Simulation summary

α-quartz SiO₂ [P3₂21, No. 154], Sn_Si-As_Si complex, charge 0, spin 1/2, about C1 symmetry, nucleus: O with 1 Si at 1.63 Å and 1 As at 1.83 Å, 1.83 Å from the atom with the most spin
functional: r²SCAN on HSE06 geometries
remark: this charge is never the stable one; in a test radical the isotropic part was over 25% off the all-electron value
a_iso(¹⁷O): -146 MHz
anisotropic ¹⁷O hyperfine coupling constant b (A∥ = a + 2b): -38.2 MHz

TaN [P6̄m2, No. 187], vacancy-assisted Na migration, substitutional on the Ta site, paired with V_Ta
functional: PBEsol on r²SCAN geometries
remark: the same calculation in r2SCAN missed its lab check; a structure wasn't relaxed in its final electronic state
extrinsic diffusion activation energy (fixed vacancy concentration): 2.21 eV

h-BN, V_N-B_N complex, at the measured lattice, charge 0, spin 1/2, about Cs symmetry, nucleus: N with 3 B at 1.39 to 1.44 Å, 2.51 Å from the atom with the most spin
functional: PBEsol on HSE06 geometries
a_iso(¹⁴N): 0.03 MHz
¹⁴N anisotropic hyperfine constant b (A∥ = a + 2b): 2.15 MHz
e²Qq/h (¹⁴N): -1.02 MHz
Voronoi atomic spin population ρ: 0.039 electrons

a-GaZnO (Ga:Zn = 1:1), O atom (bonded to 2 Ga and 1 Zn; 3.14 Å from the defect) at an O vacancy holding one H (charge -1; as H on metal; the missing O was bonded to 2 Ga and 1 Zn; nearest metals Ga at 1.2 Å, Ga at 1.8 Å, Zn at 2.1 Å, Ga at 3.4 Å and Ga at 3.7 Å)
functional: LAK on r²SCAN geometries
remark: such values missed their lab check; a learned potential made the glass; metals trap two of the electrons
C_Q (e²qQ/h) of ¹⁷O: 5.86 MHz